Computed values

GGA-PBEsol predicts that MnFe2Co2 in Imm2, No. 44 (remark: doubtful) has an average DOS within approximately ±0.2 eV of the Fermi level of 1.590 states/eV per atom, an electron spin polarization in an energy window around E_F of -0.44 % and a largest single-site spin moment (m_max) of 1.921 μB.